SnSi7Ge8 (space group No. 216); LDA; HV (empirical estimate): 8.206 GPa; polycrystalline longitudinal elastic wave velocity vl: 5.941 km/s; isotropic aggregate VS: 3.549 km/s; Debye temperature from elastic constants: 420.1 K; harmonic average of the effective mass of holes over crystal directions: 0.145 m_e
GaB3Sb4 (space group No. 215); WC (remark: doubtful: the k-mesh, or the interpolation on it, may be too coarse); HV (empirical estimate): 7.785 GPa; polycrystalline longitudinal elastic wave velocity vl: 5.082 km/s; isotropic aggregate VS: 2.920 km/s; Debye temperature from elastic constants: 354.4 K
Ge7C (space group No. 215); GFN1-xTB (tight binding); HV (empirical estimate): 5.548 GPa; polycrystalline longitudinal elastic wave velocity vl: 5.116 km/s; isotropic aggregate VS: 2.689 km/s; Debye temperature from elastic constants: 323.2 K
In2GaAl3P3As3 (space group No. 8); PBEsol; HV (empirical estimate): 5.780 GPa; polycrystalline longitudinal elastic wave velocity vl: 5.437 km/s; isotropic aggregate VS: 3.031 km/s; Debye temperature from elastic constants: 352.4 K
Al4AsP3 (space group No. 215); PBEsol; HV (empirical estimate): 6.669 GPa; polycrystalline longitudinal elastic wave velocity vl: 7.228 km/s; isotropic aggregate VS: 4.030 km/s; Debye temperature from elastic constants: 483.9 K
Al6Sb5P (space group Cm); PBE; HV (empirical estimate): 4.681 GPa; polycrystalline longitudinal elastic wave velocity vl: 4.931 km/s; isotropic aggregate VS: 2.819 km/s; Debye temperature from elastic constants: 305.5 K
B6PN5 (space group No. 157); PBEsol; HV (empirical estimate): 45.45 GPa; polycrystalline longitudinal elastic wave velocity vl: 14.59 km/s; isotropic aggregate VS: 9.426 km/s; Debye temperature from elastic constants: 1628 K
Si5Ge3 (space group No. 215); LDA; HV (empirical estimate): 9.488 GPa; polycrystalline longitudinal elastic wave velocity vl: 6.862 km/s; isotropic aggregate VS: 4.143 km/s; Debye temperature from elastic constants: 499.8 K
Si4Sn3Ge (space group P-43m); PBE; HV (empirical estimate): 6.026 GPa; polycrystalline longitudinal elastic wave velocity vl: 5.125 km/s; isotropic aggregate VS: 3.061 km/s; Debye temperature from elastic constants: 338.9 K
AlIn3N4 (space group No. 215); LDA; HV (empirical estimate): 10.28 GPa; polycrystalline longitudinal elastic wave velocity vl: 6.226 km/s; isotropic aggregate VS: 3.256 km/s; Debye temperature from elastic constants: 451.8 K
B2PN (space group Cm); GFN1-xTB (tight binding); HV (empirical estimate): 30.75 GPa; polycrystalline longitudinal elastic wave velocity vl: 12.69 km/s; isotropic aggregate VS: 8.009 km/s; Debye temperature from elastic constants: 1275 K
Al4As3P (space group P-43m); r2SCAN; HV (empirical estimate): 6.999 GPa; polycrystalline longitudinal elastic wave velocity vl: 6.471 km/s; isotropic aggregate VS: 3.703 km/s; Debye temperature from elastic constants: 435.0 K